First-principles data

When the Ni_Pt defect in Y2PtSi3 in P6/mmm (1 out of 4) is calculated with DFT-HSE06, the mean density of states in a window of roughly ±0.4 eV centred on E_F is 0.284 states/eV per atom. When the Ge_Se defect in 1T-TiSe2 in P-3m1 (1 out of 18) is calculated with MS-PBEl, the mean density of states in a window of roughly ±0.4 eV centred on E_F is 0.368 states/eV per atom. When CuHg2AlS4 in I-4 is calculated with DFT-HSE06 (remark: doubtful: the differences between the cells may be largely numerical noise or rounding), the bulk modulus is 63 GPa. We ran DFT-r2SCAN on scheelite LuVO4(101) surface (4.5 Å thick film) and found that its conduction band minimum below the vacuum level is 3.54 eV. When the neutral Mn_Sr defect (site 3 of 3) in Sr3Mn2FeO9 in P3m1 (simulation box of 45 atoms) is calculated with DFT-r2SCAN, the average outward displacement of the defect's nearest neighbors is -0.112 angstrom and the maximum host-atom displacement Δr_max is 0.581 angstrom. We ran r2SCAN+D3(BJ) on Al2Sn2Si2O11 in P-1 and found that its hole conductivity effective mass (directional harmonic mean) is 3.338 m_0. We ran r2SCAN+rVV10 on NbCoP(100) surface in Pnma (9.1 Å thick film) and found that its surface energy σ is 3.11 J m-2. We ran vdW-DF3-opt2 on the As_N defect (site 2 of 5) in Hf3ZrTiN5 in R3m (1 out of 20) and found that its mean density of states in a window of roughly ±0.4 eV centred on E_F is 0.336 states/eV per atom. We ran DFT-r2SCAN on the Bi_Te defect in K3TeH in Pm-3m (1 out of 8) and found that its a is 5.360 angstrom, its average nearest-neighbor distance at the 12-coordinate dopant site is 3.835 angstrom and its change in average atomic volume is 1.207 %. We ran rVV10 on an ultrathin sheet of NbW4S10 in Cm (1L) and found that its mean density of states in a window of roughly ±0.2 eV centred on E_F is 0.276 states/eV per atom. We ran DFT-PBEsol on the neutral F_i defect in SrRuCoO6 in P312 (27 atoms per supercell, pure elements as reference) and found that its E_f is -0.56 eV. We ran r2SCAN+rVV10 on TiNbCN in C2/m and found that its calculated band gap E_g is 0.00 eV. When MgGa2Se2Te2 in C2 is calculated with mTASK, the conduction-band effective mass is 0.45 m_0. We ran PET-MAD-S 1.6+D3(BJ) (machine-learned potential) on a sheet of Zr2SSe3 in Pmn21 (2 layers) and found that its cleaving energy is 0.33 J m-2. When CuSiAsS(11-20) surface in R3m (7.5 Å thick film) is calculated with r2SCAN+SOC (remark: doubtful: it includes the strain energy of another functional's geometry), the surface energy σ is 0.63 J m-2. We ran r2SCAN+rVV10 on Rh3NiGa2(110) surface in P4/mmm (8.4 Å thick film) and found that its mean density of states in a window of roughly ±0.2 eV centred on E_F is 0.543 states/eV per atom and its maximum site-projected spin moment is 1.116 μ_B. We ran DFT-HSE06 on Nb4Ir5 in I4/mmm and found that its calculated band gap E_g is 0.00 eV. We ran MACE-MPA-0 (machine-learned potential) on Ta2NbCo2Mo4 in C2/m and found that its mean atomic volume is 15.4 Å^3/atom. We ran DFT-PBEsol on LaCuHf2N4 in Cmcm and found that its E_form is -1.43 eV atom⁻¹. When the Pd_Co defect in CoAlSi in P2_1/m (1 out of 12) is calculated with DFT-r2SCAN, the substitution energy is 0.35 eV. We ran PET-MAD-S 1.6 (machine-learned potential) on Zr5Zn4Ga in P4/mmm and found that its mean atomic volume is 18.4 Å^3/atom. We ran BEEF-vdW on the Cu_Ni defect in TiRh2Ni in P4/mmm (1 out of 8) and found that its mean density of states in a window of roughly ±0.4 eV centred on E_F is 0.966 states/eV per atom. We ran DFT-r2SCAN on the Na_V defect in palmierite-type Sr3V2O8 (1 out of 4) (remark: doubtful: two programs disagree under PBEsol) and found that its net magnetic moment of the simulation cell (spin only) is 4 μ_B and its maximum site-projected spin moment is 0.964 μ_B. We ran PBE0@PBE on β-cristobalite-type GeO2(110) surface in I-42d (5.4 Å thick film) and found that its conduction band minimum below the vacuum level is 4.73 eV. When MgLaIrGe2(100) surface in I-4m2 (6.2 Å thick film) is calculated with BEEF-vdW, the mean density of states in a window of roughly ±0.2 eV centred on E_F is 0.752 states/eV per atom. We ran HSE03 on YbAu2Si2(100) surface in I4/mmm (4.3 Å thick film) (remark: doubtful) and found that its mean density of states in a window of roughly ±0.2 eV centred on E_F is 0.510 states/eV per atom. We ran HSE12s on the (010) surface of NaSnF2Br in P21/m (4.0 Å film) and found that its IP is 6.62 eV. When a (100)-oriented film of TaIr2Ga (t_film ≈ 8 Å, surface ∥ parent {110}_tet) is calculated with DFT-PBEsol (remark: doubtful), the mean density of states in a window of roughly ±0.2 eV centred on E_F is 0.650 states/eV per atom. We ran DFT-HSE06 on the (100) surface of TaVSi in P4/nmm (15.8 Å film) and found that its mean density of states in a window of roughly ±0.2 eV centred on E_F is 0.451 states/eV per atom. When the N_C defect (site 5 of 6) in TiMo3Si2C6 in P3m1 (1 out of 24) is calculated with DFT-PBEsol (remark: doubtful: the cells may differ in a second way, such as a distortion that only some of them made, so their differences needn't come from the stated change), the substitution energy is -1.64 eV. We ran DFT-r2SCAN on the neutral V_O defect (site 1 of 3) in ZnCrPO5 in P-1 (simulation box of 32 atoms) and found that its net magnetic moment of the simulation cell (spin only) is 0.000 μ_B and its maximum site-projected spin moment is 2.563 μ_B. We ran MS0 on SnGe11 in Pmm2 and found that its mean density of states in a window of roughly ±0.4 eV centred on E_F is 0.029 states/eV per atom.